Simulation summary

| Formula | Case | Theory | Highest harmonic vibrational frequency [1/cm] |
|---|---|---|---|
| [Zn(HSO4)(H2O)5]⁺(aq) | octahedral, singlet, ligand bound by 1 sulfuryl O, protonated at sulfuryl O; ligand, in any protonation state: sulfate | B3LYP-D4/C-PCM with no outer waters | 3824 |